Simulation summary

[PBEsol on HSE06 geometries] alpha-aluminium oxide, C substitutional on O neighboring an Y substitutional on Al, charge -1, spin 1/2, about C1 symmetry, nucleus: O with 3 Al at 1.81 to 1.95 Å and 1 Y at 2.12 Å, 4.2 Å from the atom with the most spin: isotropic ¹⁷O hyperfine constant A_iso = -9.89 MHz, electron–nuclear dipolar coupling constant T for ¹⁷O (A∥ = A_iso + 2T) = -3.56 MHz, e²qQ/h for ¹⁷O = 2.93 MHz, spin density integrated over the atom's Voronoi cell = 0.021 electrons
[optB88-vdW//rev-vdW-DF2] reaction PtO(Cp)* → Pt(Cp)* + O* on Pt(111) (remark: this method puts whole depositions too far uphill; an adsorbate's ring lies on the surface, and has nearly left its metal): reaction energy for separately adsorbed reactants and products = -0.36 eV
[ωB97X-D3(BJ)] gas-phase protonolysis TS for Rh(NH2)2F4 + NH3 → Rh(NH2)3F3 + HF, 2S+1 = 4: interatomic distance R(H-F) of the incipient bond = 0.98 Å, Mayer's bond order for the nascent hydrogen-fluorine bond = 0.82
[HSE06 ΔSCF on r2SCAN geometries] amorphous In-Zn-O with In:Zn = 2:1, In atom (neighbours O at 2.11, 2.12, 2.13 and 2.25 Å; H at 1.82 Å; nearest metal Zn at 3.19 Å; 1.82 Å from the defect) at an O vacancy holding one H (charge +1; as H on metal; the missing O was bonded to 4 In; nearest metals In at 1.9 Å, In at 2.4 Å, In at 2.4 Å, In at 2.8 Å and Zn at 3.5 Å) (remark: not checked against measurements; a learned potential made the glass; without the cell's charged background, about 0.2 eV higher per unit of positive charge): In 3d core-level shift (CLS) from the mean In binding energy in the pristine film = -0.06 eV
[r2SCAN+rVV10] short-circuited W(110)/Hf0.5Zr0.5O2(001)/W(110) capacitor with a polar Pca2_1 film, 8 cation planes thick, ordered alloy, bcc W strained to fit the film, abrupt single-domain model, polarization counted from cubic fluorite, polarized from bottom to top, with one added H atom in the top electrode, one per 79 Å², neutral cell, planes counted from the interface that the polarization points away from (remark: not checked against measurements): PDOS of cation plane 7 at the Fermi level = 0.0075 per eV per cation, PDOS of cation plane 8 at the Fermi level = 0.19 per eV per cation
[B3LYP-D4/C-PCM] second intermediate in the aqueous cleavage of the Sn-O bond of SnF3-OSi(OH)3 (a cluster model of a silicate of Sn) by HF, 3 further explicit waters, etchant at 1 mol/L, a path on which the metal first binds the new group; at this point: with the bond whole and a new group other than water on the metal: internuclear distance of the scissile Sn–O bond to the leaving group = 2.123 Å
[r²SCAN] polar orthorhombic (Pca21) ZrO2 with Sr on 3.12% of the cation sites and W on 3.12% of the cation sites, stress-free, one quasi-random Zr30SrWO64 cell, uniform polarization reversal through the tetragonal structure (remark: not checked against measurements): polarization switching barrier = 30.6 meV per formula unit, ΔE between final and initial polarization states, E_final − E_initial, with dopants kept on their original sites = -6.6 meV per formula unit, spontaneous polarisation along c, taken as half the switched charge = 49.4 μC/cm2
[HSE06 ΔSCF on r2SCAN+rVV10 geometries] hydroxylated monoclinic ZrO2(-111), with 4.5 bridging OH per nm², surface Zr atom (bonded to 6 O, and to O of the adsorbate; 1.3 Å below the adsorbate-free surface's top heavy atom) beside the adsorbed product of the step O-Hf(NMe2)3* + H2O → O-Hf(NMe2)2(OH)* + HNMe2 (earlier: Hf(NMe2)4 binds at O-H and loses NMe2 as HNMe2), coverage 0.75 per nm² (remark: its lab check passed, but had no case like this; its calibration, in a metal, may not carry over; the product may have lower forms; less sure, as electrons probably drifted into a level that the hole pulls down; less sure for a transition metal in a compound): Zr 3d5/2 binding energy (referenced to the vacuum level of the adsorbate-free surface, calibrated to one measured line) = 186.47 eV
[ωB97M-V//r2SCAN+rVV10] fluorinated rutile SnO2 (110) facet with 9.3 × 10¹⁴ F atoms/cm², reaction Sn* + 4 F* + 4 CF3COOH(g) → Sn vacancy + Sn(CF3COO)4(g) + 4 HF(g) at a top Sn atom (originally bonded to 5 O and 1 F), 1.29 nm² surface cell (remark: r2SCAN+rVV10 missed its lab check on which materials etch; sensitive to the slab's thickness): overall reaction energy per removed atom = 5.80 eV
[r2SCAN+rVV10//rev-vdW-DF2] CHCHCHCHCHCO adsorbate on Rh(100) (remark: the same calculation in rev-vdW-DF2 missed its lab check): formation energy referenced to gas-phase CH4, H2O and H2 = 5.13 eV
[HSE06 ΔSCF on r2SCAN+rVV10 geometries] clean Ge(100)-p(2×2) with buckled dimers, C atom (in C4H12NSi; bonded to 2 H, N and C; one of 2 alike) of the adsorbed product of the step SiH2(NEt2)2 → SiH2(NEt2)* + NEt2*, θ = 0.78 nm⁻² (remark: its lab check passed, but had no case like this; the product may have lower forms): C 1s binding energy (referenced to the vacuum level of the adsorbate-free surface, calibrated to one measured line) = 290.26 eV
[PBE0-D3(BJ)/SMD//B3LYP-D4] the aqueous cleavage of the Ge-Ge bond of Ge(GeH3)(OH)2-GeH3 (a cluster model of germanium) by HF, 4 further explicit waters, etchant at 1 mol/L, associative path (remark: this method missed its lab check): relative Gibbs energy of the pre-reactive complex (25 °C, separated reactants as zero) = 15.0 kJ mol⁻¹, ΔG of the first intermediate (adduct) vs. separated reactants at 25 °C = 51.5 kJ mol⁻¹, Gibbs energy change from the separated reactants to transition state 2 (Ge–Ge bond scission) at 25 °C = 129.4 kJ mol⁻¹, second-intermediate free energy referenced to the free reactants (bond broken, entering group bonded to the centre, 25 °C) = 123.0 kJ mol⁻¹, relative Gibbs energy of the post-reaction complex (25 °C, separated reactants as zero) = 12.5 kJ mol⁻¹
[harmonic transition-state theory on rev-vdW-DF2] the reaction Mo(CH2CHCH2)Cp(CO)2* → Mo(CH2CCH2)Cp(CO)2* + H* on Mo(321) precovered with 10.8 NH per nm², 1.67 nm² cell (remark: this method missed its lab check on clean surfaces' barriers; an adsorbed state may be short-lived; it may split as it lands; may be too fast, as any rise to the separated fragments isn't counted): log10 k_f(200 °C) in s⁻¹ = 2.0, log10 k_f(300 °C) in s⁻¹ = 3.8, log10 k_f(400 °C) in s⁻¹ = 5.1
[r²SCAN] near-interface oxygen vacancy in a-HfO2/a-Al2O3, a-Al2O3 side, 0.9 Å from interface 1, local coordination 2 Al + 1 Hf (remark: one site in one model; a metastable level in HSE06; a lower structure may be missing; the same calculation in HSE06 missed its lab check): +2/+1 CTL referenced to the VBM of amorphous HfO2 = 3.09 eV
[RPBE] an O vacancy near the interface of SiO2 on the polar faces of GaN, 2.8 Å into the amorphous SiO2 from interface 2, the N face, (000-1), of GaN against SiO2, total charge 0, reaction: Si-Si + H2 → Si-H + H-Si (remark: one path at one site in one model; not checked against measurements): energy change from the isolated neutral site and gaseous H2 to the initial state = 0.21 eV, ΔE_TS vs. neutral site + H2(g) = 1.65 eV, final-state energy relative to the isolated neutral site and gas-phase H2 = -0.63 eV
[binary-encounter-Bethe (BEB) theory on Hartree-Fock orbitals with an ωB97M-V threshold] gaseous GaMe2(hfac), name: (hexafluoroacetylacetonato)dimethylgallium (remark: this method missed its lab check): peak total electron-impact ionisation cross-section = 22.8 Å²